Simulation summary

Task: estimate the r2SCAN result for Si at the Σ9 (221)[1-10] symmetric tilt grain boundary in fcc Ir (substituting for Ir 2.4 Å from the boundary plane, one solute atom per 0.89 nm²) (remark: this method missed its lab check).
Answer: segregation energy relative to a substitutional site in bulk Ir (negative = favorable segregation) -0.04 eV